Computed values

| compound | space group | system | method | theoretical bandgap energy [eV] | experiment |
|---|---|---|---|---|---|
| Ca3As2P | P-62m | +1.5% uniaxial strain along [0001] | hybrid DFT (HSE06) | 0.4 | - |
| monoclinic Ag$_2$Ga$_2$GeO$_6$ | C2/m, no. 12 | - | WC | 0.9 | - |
| tetragonal LaCo$_2$NiC | P4/mmm, no. 123 | - | MS-PBEl | 0.0 | - |
| tetragonal W$_4$Ru | I4/mmm, no. 139 | - | BEEF-vdW | 0.0 | - |
| SrAl2Te4 | I422 | -1.5% biaxial strain in the (001) plane | hybrid DFT (HSE06) | 2.2 | - |
| B2AsSb | R3m | +1.5% uniaxial strain along [1-100] | GLLB-SC | 0.9 | - |
| trigonal Li$_2$SrSe$_2$ | P-3m1, no. 164 | - | DFT-PBEsol | 2.8 | - |
| tetragonal ordered Hf$_{1.5}$Zr$_{0.5}$Rh | P4/mmm, no. 123 | - | DFT (LDA) | 0.0 | - |
| orthorhombic B$_4$P$_3$Sb | Amm2, no. 38 | uniaxial strain ε = +1.5% along [100] | hybrid DFT (HSE06) | 1.2 | - |
| Ga4NAs3 | Amm2 | - | HSE03 | 0.0 | - |
| cubic ordered Hf$_{0.5}$Zr$_{0.5}$W$_2$ | F-43m, no. 216 | - | DFT-PBEsol | 0.0 | - |
| cubic BeO | F-43m, no. 216 | +3% biaxial strain parallel to (001) | GLLB-SC | 10.6 | unstrained BeO (P63mc): band gap = 10.6 eV |